DFT results

Task: estimate the vdW-DF-cx result for BiSbTe3 in Pmn21 (remark: doubtful: it includes the strain energy of another functional's geometry).
Answer: E_f -0.12 eV atom⁻¹

Task: estimate the PBEsol result for a Cu substitutional on Ni in NiHf2 in I4/mcm (12.5% Cu-doped).
Answer: N(E) within ~0.4 eV of EF 1.107 states/eV per atom

Task: estimate the HSEsol result for a Mo substitutional on Cu (site 1 of 2) in permingeatite (Cu3SbSe4) (16.7% Mo-doped).
Answer: total magnetic moment per cell 1 Bohr magnetons and largest atomic spin magnetic moment 1.121 Bohr magnetons

Q: What does PET-OMat-S (machine-learned potential) give for ZnIrMg6 in I4/mmm?
A: The bulk modulus is 47 GPa.